Simulation summary

Si impurity at the Σ9 (114)[1-10] symmetric tilt grain boundary in face-centered cubic Cu, areal solute density 1/1.08 nm⁻²; r2SCAN meta-GGA (remark: only its sign was checked against measurements); solute-induced change in the work of separation per solute atom in the Rice-Wang model, solute staying where cleavage leaves it (negative = embrittling) -0.22 eV; ΔW_sep (solute at its as-cleaved surface site) -0.03 J m-2
ionization equilibrium [Sc(C6H6O7)(H2O)4]⁺ ⇌ H⁺ + [Sc(C6H5O7)(H2O)4] in aqueous media, ligand, in any protonation state: citrate; ωB97M-V/C-PCM//B3LYP-D4 with no outer waters and a literature proton hydration energy (remark: the same calculation in ωB97M-V/SMD missed its lab check); dissociation constant (pKa, 25 °C) -1.8